{"formula": "C14H23NOSi", "sg": "P-1, no. 2", "xc": "r2SCAN+rVV10", "elastic constant (C44) [GPa]": 3.7, "elastic constant (C55) [GPa]": 7.4, "elastic constant (C66) [GPa]": 5.1, "elastic constant (C14) [GPa]": -0.1, "elastic constant (C15) [GPa]": 0.7, "elastic constant (C16) [GPa]": 0.0}